Relaxed structures from a DFT study of a Si dangling bond (backed by three Si) near the interface of HfSiO4 on Si(001)

They can include metastable forms and reference structures, such as a clean host or a free molecule. Learned potentials proposed many of the starting structures, and made any amorphous part.

A reaction's end (ClH3Hf19O88Si123), relaxed in r2SCAN:
234
Lattice="10.8885 0 0 0 10.8885 0 -1.2979 0.0441 32.6726" pbc="T T T"
O 9.26 1.439 0.134
O 1.231 3.945 0.052
O 3.613 6.828 0.071
Si 4.843 5.78 0.428
Si 5.641 10.251 0.43
Si 0.267 5.223 0.452
Si 8.116 2.507 0.628
Si 7.453 8.659 0.606
Si 10.361 0.357 0.689
Si 2.304 2.89 0.736
Si 2.562 7.931 0.714
Si 9.349 4.183 1.726
Si 6.5 1.239 1.759
Si 6.477 6.879 1.778
Si 3.861 9.534 1.842
Si 3.869 4.155 1.894
Si 9.207 9.574 1.874
Si 1.065 1.42 2.034
Si 1.126 6.727 2.054
Si 5.218 2.692 3.141
Si 7.916 5.498 3.077
Si 2.494 0.005 3.218
Si 10.585 8.179 3.211
Si 7.879 0.03 3.273
Si 10.607 2.851 3.282
Si 5.151 8.156 3.267
Si 2.533 5.433 3.377
Si 6.596 4.091 4.484
Si 3.837 1.39 4.567
Si 9.255 1.426 4.592
Si 9.222 6.822 4.555
Si 1.112 9.528 4.557
Si 6.528 9.535 4.612
Si 1.111 4.105 4.677
Si 3.856 6.829 4.688
Si 10.648 0.035 5.907
Si 7.911 2.775 5.942
Si 5.256 5.431 5.931
Si 5.178 0.03 5.951
Si 2.478 2.714 5.973
Si 10.61 5.496 5.951
Si 2.458 8.202 5.975
Si 7.898 8.173 5.954
Si 1.113 1.356 7.327
Si 6.555 1.397 7.29
Si 3.866 4.092 7.288
Si 9.276 4.118 7.322
Si 1.092 6.839 7.311
Si 6.572 6.801 7.335
Si 3.826 9.562 7.333
Si 9.29 9.553 7.27
Si 7.925 0.021 8.626
Si 2.492 5.47 8.622
Si 2.472 0.018 8.71
Si -0.244 2.743 8.669
Si 5.212 2.746 8.665
Si 7.936 5.463 8.711
Si -0.251 8.207 8.66
Si 5.197 8.179 8.675
Si 3.869 1.391 10.032
Si 9.259 1.372 10.011
Si 1.161 4.109 9.996
Si 3.82 6.818 10.028
Si 9.304 6.85 10.043
Si 6.588 9.548 10.015
Si 6.553 4.098 10.055
Si 1.107 9.526 10.054
Si -0.175 5.49 11.348
Si 5.231 0.017 11.379
Si 7.897 2.707 11.398
Si 2.536 2.779 11.375
Si 5.185 5.475 11.399
Si 2.475 8.165 11.42
Si 7.933 8.198 11.409
Si -0.273 10.9 11.367
Si 1.155 1.372 12.628
Si 9.33 4.109 12.62
Si 3.88 9.537 12.732
Si 6.534 1.356 12.816
Si 3.87 4.123 12.816
Si 1.146 6.798 12.82
Si 6.542 6.84 12.752
Si 9.282 9.561 12.79
Si -0.177 2.751 13.925
Si 2.496 0.042 14.01
Si 7.955 5.42 13.97
Si -0.242 8.181 14.136
Si 5.189 2.734 14.206
Si 2.534 5.467 14.23
Si 5.21 8.22 14.175
Si 7.897 10.884 14.186
Si 9.37 1.443 15.293
Si 1.095 4.034 15.423
Si 6.704 4.065 15.441
Si 9.173 6.839 15.388
Si 1.215 9.555 15.406
Si 3.702 1.393 15.52
Si 3.916 6.833 15.641
Si 6.553 9.551 15.657
Si -0.087 0.175 16.605
Si -0.458 5.308 16.578
Si 5.864 5.89 16.611
Si 8.391 2.973 16.769
Si 7.444 7.664 16.809
Si 2.03 2.447 16.912
Si 2.772 8.512 16.864
Si 4.912 10.799 16.85
O 9.392 4.208 17.224
O 0.924 1.26 17.389
O 3.885 9.627 17.544
H 10.02 10.309 17.615
O 0.343 6.184 17.683
O 5.324 0.844 18.141
O 8.188 2.065 18.08
O 2.081 8.205 18.318
O 2.349 2.988 18.404
O 7.691 7.716 18.422
Cl 6.091 5.129 18.53
Hf 0.514 7.209 19.316
O 3.08 0.637 19.616
Si 4.707 1.013 19.623
O -0.387 0.468 19.845
O 9.853 8.577 19.79
Hf 3.149 9.419 19.946
Hf 8.763 1.742 19.957
Hf 1.424 2.067 19.97
O 9.719 5.896 19.956
O -0.194 3.265 20.106
O 4.045 7.714 20.238
O 7.425 0.41 20.298
O 4.976 2.456 20.272
Hf 8.15 7.293 20.313
O 1.206 9.258 20.331
O 4.084 5.029 20.353
O 8.254 3.646 20.463
O 1.775 6.318 20.457
Si -0.3 9.861 20.524
O 5.124 10.542 20.484
Si 9.651 4.405 20.688
Si 3.348 6.368 20.867
Si 4.094 3.591 21.072
O 2.567 3.104 21.154
O 7.52 8.989 21.241
Si 6.555 10.368 21.44
O 6.963 6.232 21.639
O 1.31 0.924 21.899
O 9.272 1.664 22.11
O 3.102 9.769 22.085
O -0.702 9.909 22.084
O 9.929 4.751 22.257
O 9.22 7.36 22.299
O 3.493 6.536 22.446
O 4.811 3.873 22.533
O 5.68 9.249 22.608
Si 2.597 0.307 22.742
O 6.859 0.564 22.658
O 3.772 1.357 22.945
Si 7.958 1.671 23.125
Si 9.607 6.047 23.185
Hf 7.292 8.006 23.172
Hf -0.247 0.399 23.33
Hf 6.486 5.047 23.31
Hf 4.075 8.201 23.345
O 7.264 3.11 23.363
O 5.689 6.971 23.896
O 8.197 5.895 24.018
O 2.015 8.027 24.047
O 1.789 0.032 24.134
Hf 4.53 2.677 24.229
O -0.02 6.218 24.158
O 8.841 1.002 24.361
O 7.806 9.129 24.648
Si 1.276 6.833 24.883
O 5.639 1.288 25.026
O -0.291 10.027 24.972
O 5.58 4.389 25.173
O 2.371 5.675 25.215
O 3.936 9.212 25.172
O 2.964 3.122 25.346
Hf 1.691 9.433 25.741
Hf 8.802 10.319 25.799
Si 2.48 4.404 26.213
O 0.896 7.681 26.212
Si 5.867 1.093 26.591
Si 4.493 9.261 26.697
O 7.404 0.684 26.934
O 1.025 4.283 26.946
O 9.794 1.177 26.957
O 5.622 8.158 27.066
O 5.026 10.72 27.097
Hf 5.675 4.425 27.21
O 1.164 10.622 27.246
O 5.568 2.495 27.302
O 3.549 4.63 27.446
O 8.936 9.177 27.41
O 3.124 9.091 27.528
O 7.595 4.711 27.731
Si 0.169 0.781 27.827
O 1.1 2.018 28.397
O 5.165 6.14 28.648
Si 5.774 7.648 28.625
Hf 8.373 1.098 28.687
Hf 0.566 4.094 28.791
O 9.536 3.209 28.893
Si 8.442 8.894 28.913
O 3.518 0.852 29.049
Si 8.615 4.603 28.983
O 7.357 7.678 29.006
O -0.954 5.615 29.058
O -0.624 0.313 29.198
O 7.809 10.267 29.481
Si 2.289 1.698 29.568
O 5.218 3.804 29.551
O 1.593 5.717 29.647
O 4.879 8.567 29.587
Hf 3.653 5.047 29.696
Hf 3.326 9.785 29.661
O 7.14 2.079 29.789
O -1.11 8.513 29.821
O 2.383 3.309 29.892
O 1.598 8.771 29.922
O 7.691 4.562 30.326
Si 6.52 3.408 30.432
Hf 0.155 7.018 30.391
O 1.566 0.661 30.597
Hf 0.18 10.097 30.732
O 3.978 5.389 31.582
O 3.849 10.273 31.557
O -0.961 6.098 31.722
H 6.586 8.3 31.912
O 6.106 3.2 31.973
O 0.4 8.42 32.057
O -1.038 10.79 32.05
H 1.714 2.228 32.322

A reaction's end (ClH5Hf19O88Si123), relaxed in HSE06:
236
Lattice="10.8885 0 0 0 10.8885 0 -1.2979 0.0441 32.6726" pbc="T T T"
O 1.181 3.956 0.1
O 3.588 6.832 0.093
O 9.242 1.447 0.166
Si 4.818 5.788 0.446
Si 0.236 5.248 0.471
Si 5.616 10.268 0.464
Si 8.099 2.518 0.638
Si 7.418 8.679 0.648
Si 10.343 0.364 0.706
Si 2.546 7.941 0.738
Si 2.263 2.909 0.767
Si 9.311 4.208 1.736
Si 6.469 1.265 1.77
Si 6.436 6.897 1.803
Si 3.83 4.176 1.914
Si 3.83 9.553 1.863
Si 9.174 9.598 1.9
Si 1.027 1.436 2.06
Si 1.088 6.753 2.07
Si 7.873 5.516 3.091
Si 2.454 0.021 3.236
Si 5.178 2.711 3.153
Si 10.543 8.2 3.229
Si 7.838 0.057 3.285
Si 10.561 2.876 3.291
Si 5.11 8.177 3.284
Si 2.49 5.456 3.39
Si 6.544 4.118 4.496
Si 3.79 1.416 4.575
Si 9.203 1.46 4.6
Si 9.171 6.847 4.565
Si 1.062 9.556 4.571
Si 6.48 9.564 4.618
Si 1.06 4.133 4.683
Si 3.801 6.862 4.695
Si 10.592 0.068 5.908
Si 7.856 2.804 5.949
Si 5.196 5.464 5.931
Si 5.126 0.056 5.954
Si 2.423 2.742 5.974
Si 10.555 5.522 5.954
Si 2.403 8.23 5.982
Si 7.842 8.202 5.957
Si 1.048 1.393 7.324
Si 6.493 1.43 7.291
Si 3.796 4.136 7.283
Si 9.216 4.151 7.324
Si 6.503 6.837 7.333
Si 1.028 6.873 7.311
Si 3.764 9.597 7.332
Si 9.226 9.592 7.266
Si 7.859 0.055 8.625
Si 5.146 2.794 8.645
Si 2.414 5.501 8.624
Si -0.32 8.245 8.647
Si 2.404 0.055 8.697
Si -0.311 2.776 8.67
Si 7.864 5.497 8.698
Si 5.126 8.216 8.674
Si 9.187 1.411 10.01
Si 3.788 1.454 9.997
Si 6.485 4.134 10.042
Si 1.073 4.151 10.004
Si 3.74 6.855 10.02
Si 9.22 6.895 10.015
Si 1.031 9.57 10.035
Si 6.512 9.592 10.01
Si 5.153 0.102 11.334
Si -0.297 5.53 11.336
Si -0.346 0.047 11.357
Si 7.822 2.747 11.398
Si 2.458 2.817 11.364
Si 5.113 5.51 11.375
Si 2.385 8.208 11.398
Si 7.86 8.232 11.391
Si 1.064 1.423 12.618
Si 9.213 4.164 12.645
Si 3.788 9.635 12.648
Si 6.464 6.875 12.725
Si 6.45 1.407 12.812
Si 3.805 4.159 12.79
Si 1.018 6.848 12.779
Si 9.201 9.598 12.772
Si -0.265 2.808 13.916
Si 2.406 0.079 13.981
Si 7.809 5.445 14.024
Si 5.142 8.342 14.037
Si 2.422 5.513 14.129
Si -0.36 8.21 14.138
Si 7.812 0.027 14.161
Si 5.12 2.792 14.22
Si 9.258 1.499 15.264
Si 1.047 4.083 15.392
Si 9.044 6.865 15.411
Si 3.784 6.995 15.376
Si 1.106 9.603 15.378
Si 3.636 1.416 15.479
Si 6.562 4.121 15.573
Si 6.479 9.552 15.616
Si -0.517 5.344 16.537
Si 5.54 6.022 16.512
Si -0.181 0.241 16.557
Si 8.334 3 16.808
Si 2.702 8.564 16.788
Si 4.865 10.817 16.793
Si 1.988 2.467 16.865
Si 7.296 7.653 16.859
O 9.383 4.209 17.18
O 0.856 1.31 17.309
O 3.827 9.657 17.479
O 0.282 6.21 17.645
H 9.936 10.391 17.585
H 4.822 5.751 17.802
O 5.354 0.806 18.095
O 8.241 2.104 18.139
O 2.098 8.174 18.256
O 2.385 2.937 18.358
O 7.625 7.74 18.454
H 5.951 5.559 18.667
Cl 6.996 4.935 19.134
Hf 0.596 7.14 19.303
O 3.177 0.597 19.62
Si 4.805 0.962 19.602
O -0.294 0.376 19.837
O 9.924 8.491 19.785
Hf 3.216 9.373 19.906
Hf 8.889 1.655 19.973
Hf 1.568 2.05 19.99
O 9.842 5.821 20.026
O 4.154 7.678 20.074
O 5.098 2.407 20.239
O -0.032 3.226 20.155
O 7.541 0.339 20.295
O 4.298 5.006 20.278
O 1.94 6.221 20.337
Hf 8.214 7.196 20.307
O 1.285 9.153 20.325
Si -0.218 9.771 20.516
O 5.229 10.497 20.456
O 8.458 3.528 20.616
Si 9.826 4.34 20.782
Si 3.5 6.341 20.758
Si 4.26 3.576 21.034
O 2.728 3.114 21.118
O 7.596 8.915 21.238
Si 6.651 10.307 21.425
O 7.047 6.223 21.741
O 1.406 0.896 21.888
O 9.371 1.568 22.123
O 3.192 9.727 22.052
O -0.589 9.835 22.077
O -0.786 4.714 22.336
O 3.628 6.574 22.327
O 9.298 7.298 22.32
O 4.932 3.842 22.514
O 6.949 0.509 22.643
O 5.759 9.204 22.603
Si 2.683 0.256 22.721
O 3.841 1.318 22.942
Si 8.047 1.61 23.128
Si 9.706 6.014 23.23
Hf 7.368 7.957 23.169
Hf -0.164 0.333 23.323
O 7.368 3.05 23.38
Hf 6.596 4.995 23.373
Hf 4.172 8.163 23.368
O 5.762 6.938 23.934
O 8.305 5.826 24.065
O 2.126 7.978 24.067
O 1.866 10.861 24.104
Hf 4.574 2.652 24.214
O 0.059 6.222 24.213
O 8.925 0.939 24.36
O 7.906 9.07 24.653
Si 1.37 6.811 24.917
O 5.674 1.28 25.035
O -0.209 9.991 24.981
O 5.639 4.346 25.183
O 2.452 5.64 25.23
O 4.001 9.21 25.197
O 3.02 3.096 25.345
Hf 1.765 9.422 25.75
Hf 8.873 10.268 25.804
Si 2.538 4.367 26.224
O 1.003 7.665 26.238
Si 5.929 1.078 26.593
Si 4.541 9.271 26.724
O 7.459 0.637 26.917
O 1.084 4.257 26.949
O -1.053 1.157 26.966
O 5.66 8.168 27.103
O 5.066 10.733 27.12
Hf 5.723 4.407 27.233
O 1.219 10.638 27.226
O 5.676 2.479 27.317
O 8.983 9.14 27.428
O 3.602 4.589 27.458
O 3.17 9.105 27.549
O 7.635 4.724 27.75
Si 0.214 0.768 27.832
O 1.125 2.01 28.421
Hf 8.414 1.087 28.676
O 5.182 6.14 28.66
Si 5.796 7.645 28.655
Hf 0.602 4.091 28.79
O 9.573 3.207 28.884
Si 8.473 8.881 28.926
Si 8.655 4.595 28.995
O 7.376 7.678 29.038
O 3.523 0.839 29.095
O -0.914 5.602 29.078
O -0.587 0.293 29.194
O 7.85 10.263 29.475
Si 2.298 1.691 29.604
O 5.266 3.809 29.55
O 4.896 8.552 29.619
Hf 3.682 5.035 29.717
O 1.623 5.711 29.653
Hf 3.348 9.774 29.692
O 7.19 2.072 29.79
O -1.087 8.503 29.845
O 2.406 3.304 29.905
O 1.608 8.786 29.947
O 7.735 4.544 30.337
Si 6.563 3.393 30.432
Hf 0.18 7.017 30.413
O 1.56 0.679 30.64
Hf 0.183 10.105 30.764
O 3.964 5.39 31.606
O 3.844 10.27 31.587
O -0.949 6.112 31.739
O 6.119 3.193 31.963
H 6.548 8.324 31.954
O 0.403 8.432 32.072
O -1.051 10.795 32.073
H 1.662 2.254 32.342

A reaction's end (ClH5Hf19O88Si123), relaxed in HSE06:
236
Lattice="10.8885 0 0 0 10.8885 0 -1.2979 0.0441 32.6726" pbc="T T T"
O 1.222 3.948 0.092
O 3.618 6.831 0.104
O 9.268 1.439 0.163
Si 4.843 5.781 0.448
Si 0.264 5.228 0.479
Si 5.64 10.254 0.456
Si 8.123 2.506 0.643
Si 7.448 8.667 0.64
Si 10.364 0.356 0.715
Si 2.563 7.932 0.733
Si 2.299 2.896 0.763
Si 9.348 4.185 1.744
Si 6.503 1.242 1.774
Si 6.476 6.881 1.798
Si 3.868 4.16 1.914
Si 3.862 9.534 1.863
Si 9.204 9.58 1.901
Si 1.064 1.423 2.058
Si 1.125 6.733 2.073
Si 7.917 5.502 3.091
Si 2.496 0.008 3.235
Si 5.22 2.695 3.153
Si 10.584 8.184 3.228
Si 7.877 0.037 3.29
Si 10.605 2.857 3.299
Si 5.151 8.158 3.282
Si 2.534 5.439 3.393
Si 6.597 4.094 4.493
Si 3.839 1.394 4.576
Si 9.254 1.433 4.605
Si 9.222 6.826 4.566
Si 1.113 9.532 4.568
Si 6.527 9.539 4.623
Si 1.111 4.11 4.689
Si 3.856 6.835 4.7
Si 10.649 0.041 5.911
Si 7.911 2.782 5.95
Si 5.258 5.435 5.934
Si 5.178 0.035 5.957
Si 2.48 2.718 5.978
Si 10.61 5.501 5.957
Si 2.459 8.208 5.982
Si 7.899 8.178 5.96
Si 1.113 1.36 7.327
Si 6.556 1.403 7.292
Si 3.868 4.099 7.287
Si 9.277 4.124 7.325
Si 1.092 6.845 7.313
Si 6.573 6.805 7.336
Si 3.826 9.568 7.336
Si 9.292 9.559 7.27
Si 7.927 0.026 8.621
Si 2.494 5.475 8.616
Si 2.471 0.024 8.708
Si -0.243 2.748 8.665
Si 5.213 2.755 8.661
Si 7.936 5.469 8.709
Si -0.249 8.215 8.657
Si 5.198 8.184 8.67
Si 3.868 1.401 10.021
Si 9.261 1.378 10.003
Si 1.164 4.113 9.985
Si 6.555 4.104 10.049
Si 3.82 6.824 10.019
Si 9.306 6.857 10.033
Si 1.108 9.534 10.05
Si 6.59 9.554 10.004
Si -0.172 5.494 11.329
Si -0.271 0.021 11.359
Si 5.232 0.029 11.357
Si 7.9 2.712 11.388
Si 2.537 2.786 11.365
Si 5.185 5.483 11.386
Si 2.478 8.172 11.408
Si 7.937 8.205 11.393
Si 1.156 1.383 12.619
Si 9.336 4.116 12.6
Si 6.544 6.849 12.73
Si 3.885 9.553 12.706
Si 6.533 1.36 12.799
Si 3.872 4.13 12.801
Si 1.148 6.798 12.797
Si 9.282 9.568 12.774
Si -0.173 2.768 13.913
Si 7.954 5.424 13.94
Si 2.502 0.047 13.988
Si -0.24 8.18 14.105
Si 5.223 8.245 14.139
Si 5.191 2.74 14.186
Si 2.537 5.476 14.209
Si 7.893 10.888 14.166
Si 9.361 1.452 15.262
Si 1.104 4.045 15.417
Si 6.713 4.069 15.413
Si 9.169 6.843 15.351
Si 1.216 9.55 15.368
Si 3.709 1.396 15.498
Si 3.929 6.867 15.581
Si 6.559 9.553 15.645
Si -0.097 0.165 16.549
Si -0.468 5.321 16.548
Si 5.863 5.909 16.546
Si 8.395 2.976 16.751
Si 7.455 7.657 16.793
Si 2.778 8.526 16.838
Si 4.917 10.806 16.836
Si 2.023 2.424 16.884
O 9.392 4.214 17.186
O 0.922 1.236 17.317
O 3.885 9.639 17.519
H 10.019 10.306 17.573
H 2.934 5.673 17.673
O 0.283 6.227 17.659
O 5.319 0.841 18.135
O 8.209 2.08 18.071
H 2.956 5.042 18.069
O 2.095 8.209 18.292
O 2.332 2.929 18.39
O 7.71 7.679 18.406
Cl 5.992 5.141 18.459
Hf 0.531 7.213 19.298
O 3.096 0.631 19.629
Si 4.719 1.009 19.623
O -0.372 0.466 19.838
O 9.871 8.577 19.782
Hf 8.774 1.745 19.95
Hf 3.165 9.414 19.939
Hf 1.439 2.061 19.994
O 9.744 5.896 19.968
O -0.176 3.261 20.119
O 4.054 7.71 20.221
O 7.436 0.417 20.299
O 4.984 2.451 20.275
Hf 8.173 7.293 20.308
O 1.221 9.253 20.312
O 4.114 5.027 20.39
O 1.797 6.314 20.432
O 8.28 3.649 20.459
Si -0.28 9.859 20.514
O 5.141 10.54 20.48
Si 9.672 4.406 20.695
Si 3.36 6.373 20.863
Si 4.115 3.583 21.09
O 2.588 3.106 21.158
O 7.531 8.988 21.233
Si 6.572 10.368 21.437
O 6.994 6.234 21.642
O 1.325 0.921 21.903
O 9.284 1.654 22.108
O 3.116 9.77 22.085
O -0.675 9.907 22.07
O 9.942 4.753 22.262
O 9.235 7.362 22.299
O 3.492 6.567 22.437
O 4.832 3.858 22.549
O 5.697 9.248 22.607
Si 2.607 0.302 22.746
O 6.877 0.559 22.657
O 3.767 1.359 22.968
Si 7.974 1.666 23.123
Si 9.622 6.051 23.183
Hf 7.307 8.003 23.165
Hf -0.239 0.39 23.328
Hf 6.512 5.04 23.314
O 7.293 3.107 23.361
Hf 4.092 8.207 23.357
O 5.704 6.965 23.882
O 8.215 5.899 24.018
O 2.036 8.023 24.07
O 1.788 10.91 24.128
Hf 4.527 2.681 24.247
O -0.003 6.222 24.151
O 8.856 0.996 24.357
O 7.83 9.115 24.649
Si 1.281 6.834 24.893
O 5.639 1.296 25.038
O -0.288 10.032 24.973
O 5.597 4.384 25.176
O 2.368 5.676 25.237
O 3.939 9.217 25.189
O 2.966 3.132 25.363
Hf 1.689 9.435 25.746
Hf 8.805 10.313 25.803
Si 2.483 4.408 26.233
O 0.889 7.686 26.212
Si 5.872 1.096 26.6
Si 4.485 9.273 26.715
O 7.404 0.675 26.939
O 9.788 1.174 26.976
O 1.036 4.279 26.969
O 5.607 8.167 27.085
O 5.024 10.731 27.107
Hf 5.682 4.429 27.219
O 1.161 10.639 27.236
O 5.586 2.501 27.307
O 8.937 9.183 27.424
O 3.56 4.633 27.457
O 3.117 9.109 27.541
O 7.599 4.716 27.744
Si 0.167 0.78 27.839
O 1.093 2.016 28.418
Si 5.764 7.653 28.639
Hf 8.375 1.096 28.694
O 5.163 6.143 28.66
Hf 0.565 4.092 28.808
O 9.536 3.209 28.899
Si 8.441 8.897 28.923
Si 8.616 4.598 28.994
O 7.346 7.692 29.013
O 3.507 0.849 29.077
O -0.953 5.606 29.079
O -0.622 0.309 29.208
O 7.817 10.269 29.494
Si 2.278 1.695 29.588
O 5.226 3.811 29.568
O 4.867 8.563 29.602
Hf 3.655 5.042 29.716
O 1.588 5.711 29.668
Hf 3.323 9.788 29.691
O 7.145 2.082 29.793
O -1.115 8.508 29.835
O 2.379 3.306 29.901
O 1.591 8.783 29.94
O 7.696 4.557 30.335
Si 6.528 3.404 30.443
Hf 0.148 7.014 30.412
O 1.557 0.662 30.618
Hf 0.17 10.096 30.751
O 3.967 5.388 31.602
O 3.849 10.273 31.584
O -0.957 6.097 31.747
H 6.584 8.312 31.947
O 6.121 3.193 31.983
O 0.408 8.415 32.07
O -1.034 10.781 32.083
H 1.698 2.239 32.339

A reaction's end (ClH3Hf19O88Si123), relaxed in HSE06:
234
Lattice="10.8885 0 0 0 10.8885 0 -1.2979 0.0441 32.6726" pbc="T T T"
O 1.219 3.944 0.093
O 3.615 6.828 0.105
O 9.264 1.435 0.163
Si 4.839 5.778 0.447
Si 0.261 5.224 0.478
Si 5.636 10.25 0.456
Si 8.119 2.503 0.642
Si 7.444 8.663 0.64
Si 10.361 0.352 0.715
Si 2.559 7.929 0.732
Si 2.296 2.892 0.764
Si 9.345 4.182 1.744
Si 6.5 1.238 1.774
Si 6.472 6.877 1.798
Si 3.865 4.156 1.914
Si 3.858 9.53 1.863
Si 9.201 9.576 1.901
Si 1.061 1.418 2.059
Si 1.122 6.729 2.073
Si 7.913 5.497 3.091
Si 5.216 2.69 3.153
Si 10.58 8.18 3.229
Si 2.493 10.892 3.236
Si 7.873 0.033 3.291
Si 10.602 2.853 3.299
Si 5.148 8.154 3.283
Si 2.53 5.434 3.392
Si 6.594 4.089 4.494
Si 3.836 1.389 4.577
Si 9.251 1.428 4.606
Si 9.219 6.821 4.567
Si 1.11 9.528 4.57
Si 6.524 9.534 4.623
Si 1.109 4.105 4.689
Si 3.853 6.829 4.701
Si 10.646 0.036 5.912
Si 5.255 5.429 5.936
Si 5.176 0.029 5.958
Si 2.477 2.713 5.979
Si 7.909 2.776 5.951
Si 10.608 5.496 5.958
Si 2.455 8.202 5.984
Si 7.895 8.173 5.961
Si 1.111 1.355 7.329
Si 6.553 1.397 7.294
Si 3.865 4.093 7.289
Si 9.275 4.118 7.327
Si 1.09 6.839 7.315
Si 6.569 6.799 7.338
Si 3.823 9.563 7.337
Si 9.289 9.553 7.271
Si 7.924 0.021 8.623
Si 2.492 5.47 8.619
Si 2.469 0.018 8.71
Si -0.245 2.742 8.667
Si 5.21 2.747 8.663
Si 7.933 5.463 8.711
Si -0.253 8.209 8.658
Si 5.195 8.179 8.672
Si 3.867 1.393 10.025
Si 9.259 1.372 10.005
Si 1.162 4.108 9.988
Si 3.818 6.818 10.023
Si 9.302 6.851 10.035
Si 6.588 9.547 10.007
Si 6.552 4.098 10.051
Si 1.105 9.527 10.05
Si -0.175 5.489 11.331
Si 5.231 0.019 11.363
Si 7.897 2.705 11.39
Si 2.535 2.779 11.366
Si 5.184 5.476 11.389
Si 2.474 8.166 11.411
Si 7.933 8.199 11.398
Si -0.274 10.901 11.36
Si 1.154 1.374 12.618
Si 9.332 4.11 12.601
Si 6.542 6.842 12.738
Si 3.883 9.543 12.714
Si 6.532 1.352 12.802
Si 3.87 4.123 12.802
Si 1.142 6.795 12.801
Si 9.28 9.562 12.778
Si -0.179 2.756 13.908
Si 7.958 5.42 13.947
Si 2.501 0.044 13.992
Si -0.244 8.178 14.114
Si 5.19 2.733 14.187
Si 2.531 5.468 14.206
Si 5.214 8.229 14.151
Si 7.891 10.88 14.171
Si 9.362 1.445 15.267
Si 1.097 4.036 15.405
Si 6.711 4.063 15.412
Si 9.171 6.837 15.365
Si 1.217 9.55 15.374
Si 3.708 1.396 15.502
Si 3.913 6.846 15.596
Si 6.553 9.544 15.647
Si -0.087 0.172 16.56
Si -0.458 5.31 16.553
Si 5.851 5.894 16.552
Si 8.394 2.973 16.751
Si 7.443 7.647 16.796
Si 2.775 8.516 16.84
Si 4.913 10.799 16.835
Si 2.028 2.441 16.887
O 9.393 4.209 17.189
O 0.93 1.248 17.328
O 3.881 9.631 17.519
H 10.029 10.313 17.582
O 0.327 6.188 17.663
O 5.32 0.835 18.132
O 8.203 2.077 18.07
O 2.091 8.203 18.293
O 2.33 2.968 18.384
O 7.696 7.67 18.408
Cl 5.982 5.119 18.459
Hf 0.529 7.206 19.293
O 3.092 0.638 19.616
Si 4.717 1.011 19.617
O -0.38 0.466 19.831
O 9.868 8.575 19.774
Hf 8.769 1.745 19.948
Hf 3.16 9.419 19.936
Hf 1.44 2.073 19.975
O 9.739 5.897 19.96
O -0.182 3.262 20.114
O 4.051 7.715 20.215
O 7.429 0.419 20.297
O 4.982 2.454 20.266
Hf 8.169 7.295 20.308
O 1.217 9.255 20.307
O 4.107 5.032 20.375
O 1.796 6.315 20.426
O 8.274 3.65 20.455
Si -0.285 9.86 20.506
O 5.133 10.544 20.48
Si 9.667 4.406 20.689
Si 3.359 6.376 20.856
Si 4.111 3.589 21.077
O 2.585 3.108 21.15
O 7.526 8.99 21.231
Si 6.565 10.37 21.435
O 6.989 6.237 21.639
O 1.319 0.926 21.894
O 9.277 1.656 22.105
O 3.11 9.773 22.08
O -0.681 9.907 22.063
O 9.937 4.755 22.256
O 9.23 7.364 22.296
O 3.491 6.568 22.43
O 4.827 3.863 22.538
O 5.691 9.25 22.604
Si 2.599 0.306 22.738
O 6.871 0.56 22.656
O 3.762 1.36 22.962
Si 7.968 1.668 23.12
Si 9.617 6.052 23.18
Hf 7.302 8.006 23.163
Hf -0.244 0.392 23.319
Hf 6.506 5.042 23.309
O 7.286 3.109 23.357
Hf 4.086 8.209 23.352
O 5.699 6.967 23.879
O 8.21 5.9 24.014
O -0.009 6.221 24.149
O 2.03 8.023 24.063
O 1.782 10.912 24.12
Hf 4.522 2.684 24.237
O 8.851 0.997 24.353
O 7.824 9.117 24.647
Si 1.276 6.835 24.889
O 5.635 1.303 25.033
O -0.292 10.033 24.966
O 5.592 4.387 25.171
O 2.363 5.677 25.235
O 3.931 9.216 25.186
O 2.963 3.134 25.357
Hf 1.683 9.437 25.739
Hf 8.801 10.314 25.799
Si 2.479 4.408 26.229
O 0.884 7.688 26.207
Si 5.867 1.099 26.594
Si 4.478 9.276 26.712
O 7.398 0.673 26.935
O 9.782 1.174 26.974
O 1.033 4.277 26.965
O 5.602 8.171 27.083
O 5.013 10.737 27.097
Hf 5.678 4.43 27.214
O 1.154 10.639 27.231
O 5.586 2.502 27.305
O 8.934 9.183 27.421
O 3.556 4.632 27.454
O 3.112 9.111 27.541
O 7.595 4.717 27.742
Si 0.162 0.779 27.837
O 1.088 2.014 28.416
Si 5.759 7.654 28.635
Hf 8.368 1.094 28.69
O 5.158 6.143 28.655
Hf 0.56 4.091 28.804
O 9.531 3.209 28.896
Si 8.437 8.896 28.919
Si 8.611 4.598 28.991
O 7.342 7.691 29.008
O 3.502 0.847 29.077
O -0.957 5.605 29.077
O -0.628 0.307 29.205
O 7.812 10.268 29.49
Si 2.273 1.693 29.587
O 5.222 3.81 29.567
O 4.862 8.562 29.601
Hf 3.651 5.041 29.713
O 1.584 5.71 29.665
Hf 3.318 9.786 29.69
O 7.141 2.08 29.792
O -1.12 8.506 29.833
O 2.374 3.305 29.898
O 1.585 8.781 29.938
O 7.692 4.556 30.333
Si 6.524 3.403 30.442
Hf 0.143 7.012 30.41
O 1.551 0.66 30.616
Hf 0.165 10.094 30.749
O 3.963 5.386 31.6
O 3.844 10.269 31.584
O -0.959 6.093 31.747
H 6.58 8.307 31.947
O 6.119 3.191 31.983
O 0.404 8.412 32.069
O -1.039 10.777 32.083
H 1.694 2.234 32.339
